{"formula": "Ge3 V12 W1", "sg": "No. 47", "xc": "DFT-r2SCAN", "Ge 4p electron count per atom (filled states)": 3.3, "band center ε_4p − E_F of occupied Ge states [eV]": -3.65}
{"formula": "Ir3 Si4 Y2 Zn1", "sg": "No. 115", "xc": "DFT-r2SCAN", "Si 3p electron count per atom (filled states)": 2.9, "band center ε_3p − E_F of occupied Si states [eV]": -4.05}
{"formula": "Cu9 Mg2 Y1", "sg": "No. 194", "xc": "DFT-r2SCAN", "Y 4d electron count per atom (filled states)": 2.4, "band center ε_4d − E_F of occupied Y states [eV]": -2.80, "Cu 3d electron count per atom (filled states)": 9.8, "band center ε_3d − E_F of occupied Cu states [eV]": -3.20}
{"formula": "C12H10ClIN2", "sg": "No. 2", "xc": "r2SCAN+rVV10", "C 2p electron count per atom (filled states)": 2.7, "C 2p-band center vs. VBM (occupied states) [eV]": -5.56, "H 1s electron count per atom (filled states)": 0.7, "H 1s-band center vs. VBM (occupied states) [eV]": -6.54, "N 2p electron count per atom (filled states)": 2.7, "N 2p-band center vs. VBM (occupied states) [eV]": -5.40}